{"formula": "ordered Hg0.5Zn0.5Te", "sg": "#115", "case": "+3% (001) biaxial strain, out-of-plane dimension fixed", "xc": "r2SCAN", "E(ε) − E(0) [meV/atom]": 15.71, "average in-plane stress (σ_xx + σ_yy)/2 (tensile > 0) [GPa]": 2.525}
{"formula": "zinc-blende HgTe", "case": "under uniaxial strain of +1% in the [111] direction", "xc": "optPBE-vdW", "E(ε) − E(0) [meV/atom]": 0.443, "stress along the uniaxial loading direction (positive for tension) [GPa]": 0.412}
{"formula": "titanium oxide Ti6O", "sg": "#162", "case": "+2% (11-20) biaxial strain, out-of-plane dimension fixed", "xc": "SevenNet-l3i5 (machine-learned potential)", "E(ε) − E(0) [meV/atom]": 11.19, "average in-plane stress (σ_xx + σ_yy)/2 (tensile > 0) [GPa]": 5.452}
{"formula": "SrLi2GeS2Se2", "sg": "#5", "case": "(001) biaxial strain, ε = +1%", "xc": "MS0", "E(ε) − E(0) [meV/atom]": 1.060, "average in-plane stress (σ_xx + σ_yy)/2 (tensile > 0) [GPa]": 0.838}
{"formula": "1T-HfSe2", "sg": "P-3m1", "case": "+1.5% biaxial strain in the (0001) plane", "xc": "PET-OMat-S+D3(BJ) (machine-learned potential)", "E(ε) − E(0) [meV/atom]": 4.815, "average in-plane stress (σ_xx + σ_yy)/2 (tensile > 0) [GPa]": 2.046}
{"formula": "cesium potassium palladium germanide CsKPdGe2", "sg": "#187", "case": "(10-10) biaxial strain, ε = +2%", "xc": "PBEsol", "E(ε) − E(0) [meV/atom]": 8.072, "average in-plane stress (σ_xx + σ_yy)/2 (tensile > 0) [GPa]": 1.508}
{"formula": "ordered ZnS0.25Se0.25Te0.5", "sg": "#8", "case": "under uniaxial strain of -1.5% in the [010] direction", "xc": "N12", "E(ε) − E(0) [meV/atom]": 1.454, "stress along the uniaxial loading direction (positive for tension) [GPa]": -1.134}
{"formula": "intermetallic Co2PtNi", "sg": "#139", "case": "(100) biaxial strain, ε = -3%", "xc": "PET-OMat-S (machine-learned potential)", "E(ε) − E(0) [meV/atom]": 16.12, "average in-plane stress (σ_xx + σ_yy)/2 (tensile > 0) [GPa]": -6.975}
{"formula": "Pb4SnS3Se2", "sg": "#44", "case": "(100) biaxial strain, ε = -3%", "xc": "r2SCAN+SOC", "E(ε) − E(0) [meV/atom]": 18.24, "average in-plane stress (σ_xx + σ_yy)/2 (tensile > 0) [GPa]": -3.372}
{"formula": "2H-YCuO2", "case": "under uniaxial strain of +0.8% in the [0001] direction", "xc": "r2SCAN", "E(ε) − E(0) [meV/atom]": 0.676, "stress along the uniaxial loading direction (positive for tension) [GPa]": 1.774}
{"formula": "AlB7N8", "sg": "#156", "case": "(0001) biaxial strain, ε = -0.5%", "xc": "r2SCAN", "E(ε) − E(0) [meV/atom]": 1.093, "average in-plane stress (σ_xx + σ_yy)/2 (tensile > 0) [GPa]": -4.745}
{"formula": "B1 PbSe", "case": "[110]–[001] shear strain: +6.75%", "xc": "r2SCAN+rVV10", "E(ε) − E(0) [meV/atom]": 7.372, "σ_shear [GPa]": 1.210}
{"formula": "ordered In0.25Ga0.75P0.25Sb0.75", "sg": "#156", "case": "under uniaxial strain of +2% in the [0001] direction", "xc": "GAM", "E(ε) − E(0) [meV/atom]": 3.139, "stress along the uniaxial loading direction (positive for tension) [GPa]": 1.750}
{"formula": "ZrAuIn", "sg": "F-43m", "case": "-2.25% biaxial strain in the (111) plane, other dimensions held", "xc": "r2SCAN", "E(ε) − E(0) [meV/atom]": 21.32, "average in-plane stress (σ_xx + σ_yy)/2 (tensile > 0) [GPa]": -7.090}
{"formula": "TiSiC2", "sg": "#160", "case": "+2% (0001) biaxial strain, out-of-plane dimension fixed", "xc": "PBEsol", "E(ε) − E(0) [meV/atom]": 12.79, "average in-plane stress (σ_xx + σ_yy)/2 (tensile > 0) [GPa]": 8.486}
{"formula": "RbCsMgBrCl3", "sg": "I4mm", "case": "+3% biaxial strain in the (001) plane, other dimensions held", "xc": "SCAN+rVV10", "E(ε) − E(0) [meV/atom]": 8.439, "average in-plane stress (σ_xx + σ_yy)/2 (tensile > 0) [GPa]": 1.486}
{"formula": "HfTiRuPtSb2", "sg": "#9", "case": "under uniaxial strain of +0.8% in the [010] direction", "xc": "r2SCAN+rVV10", "E(ε) − E(0) [meV/atom]": 0.714, "stress along the uniaxial loading direction (positive for tension) [GPa]": 1.436}
{"formula": "ordered Ba0.75Ca0.25Se", "sg": "#123", "case": "under uniaxial strain of -1.5% in the [110] direction", "xc": "PET-OMat-S (machine-learned potential)", "E(ε) − E(0) [meV/atom]": 2.073, "stress along the uniaxial loading direction (positive for tension) [GPa]": -1.300}
{"formula": "CuAgB2S4", "sg": "#82", "case": "(100) biaxial strain, ε = +2.4%", "xc": "r2SCAN+D4", "E(ε) − E(0) [meV/atom]": 7.836, "average in-plane stress (σ_xx + σ_yy)/2 (tensile > 0) [GPa]": 3.445}
{"formula": "cubic Ni4N", "case": "(001) biaxial strain, ε = -1.6%", "xc": "PET-OMat-S (machine-learned potential)", "E(ε) − E(0) [meV/atom]": 6.295, "average in-plane stress (σ_xx + σ_yy)/2 (tensile > 0) [GPa]": -6.289}
{"formula": "hafnium sulfide Hf2S", "sg": "#194", "case": "+2.4% (10-10) biaxial strain, out-of-plane dimension fixed", "xc": "mBEEF", "E(ε) − E(0) [meV/atom]": 21.46, "average in-plane stress (σ_xx + σ_yy)/2 (tensile > 0) [GPa]": 7.344}
{"formula": "α-NaFeO2-type SrHfN2", "case": "(0001) biaxial strain, ε = +2%", "xc": "LDA", "E(ε) − E(0) [meV/atom]": 13.29, "average in-plane stress (σ_xx + σ_yy)/2 (tensile > 0) [GPa]": 7.497}
{"formula": "ordered In0.75Al0.25As0.5Sb0.5", "sg": "#25", "case": "under uniaxial strain of +1% in the [010] direction", "xc": "LDA", "E(ε) − E(0) [meV/atom]": 0.645, "stress along the uniaxial loading direction (positive for tension) [GPa]": 0.715}
{"formula": "wurtzite CdSe", "case": "(10-10) biaxial strain, ε = -1%", "xc": "PBEsol", "E(ε) − E(0) [meV/atom]": 1.211, "average in-plane stress (σ_xx + σ_yy)/2 (tensile > 0) [GPa]": -0.687}
{"formula": "rock-salt InSe", "sg": "#225", "case": "(001) biaxial strain, ε = +2.25%", "xc": "optB88-vdW", "remark": "doubtful: the k-mesh, or the interpolation on it, may be too coarse", "E(ε) − E(0) [meV/atom]": 5.569, "average in-plane stress (σ_xx + σ_yy)/2 (tensile > 0) [GPa]": 1.237}
{"formula": "CsI2", "sg": "C2/m", "case": "+2.25% shear strain between [010] and [100]", "xc": "r2SCAN", "E(ε) − E(0) [meV/atom]": 0.209, "σ_shear [GPa]": 0.053}
{"formula": "Pb4SnS4Se", "sg": "R-3m", "case": "-1% biaxial strain in the (0001) plane", "xc": "GAM", "E(ε) − E(0) [meV/atom]": 1.522, "average in-plane stress (σ_xx + σ_yy)/2 (tensile > 0) [GPa]": -0.794}
{"formula": "manganese iron silicide MnFe2Si", "sg": "#225", "case": "(110) biaxial strain, ε = +1.6%", "xc": "HSE06", "remark": "doubtful", "E(ε) − E(0) [meV/atom]": -93.28, "average in-plane stress (σ_xx + σ_yy)/2 (tensile > 0) [GPa]": -6.361}
{"formula": "AlPS4", "sg": "I-4", "case": "+1% biaxial strain in the (001) plane", "xc": "LDA", "E(ε) − E(0) [meV/atom]": 0.270, "average in-plane stress (σ_xx + σ_yy)/2 (tensile > 0) [GPa]": 0.204}
{"formula": "zinc-blende ZnS", "case": "under uniaxial strain of +2% in the [001] direction", "xc": "PBEsol+U+D3(BJ)-ATM", "E(ε) − E(0) [meV/atom]": 1.379, "stress along the uniaxial loading direction (positive for tension) [GPa]": 1.190}
{"formula": "1T-HfS2", "case": "+1.5% (0001) biaxial strain, out-of-plane dimension fixed", "xc": "r2SCAN+D3(BJ)", "E(ε) − E(0) [meV/atom]": 5.265, "average in-plane stress (σ_xx + σ_yy)/2 (tensile > 0) [GPa]": 2.609}
{"formula": "HgCN2", "sg": "#14", "case": "+3% (010) biaxial strain, out-of-plane dimension fixed", "xc": "r2SCAN+rVV10", "E(ε) − E(0) [meV/atom]": 7.653, "average in-plane stress (σ_xx + σ_yy)/2 (tensile > 0) [GPa]": 2.458}